Simulation summary

compound; space group; theory; result
Li2HgAl; P4/mmm, #123; r²SCAN; V/N 16.3 A^3/atom
HB4O5F3; P21, #4; the Bethe-Salpeter equation (on r2SCAN's bands, from G0W0's gap); calculated optical gap (first bright exciton, based on the G₀W₀ band gap) 10.61 eV
ErCd2Ga; Cmcm, #63; r²SCAN; "density 8.89 g/cm³; density of states at the Fermi energy 0.327 per eV per atom"
Ti2VRe6Al3; Immm, #71; r²SCAN; "density 12.92 g/cm³; E_coh 6.09 eV per atom; density of states at the Fermi energy 0.857 per eV per atom"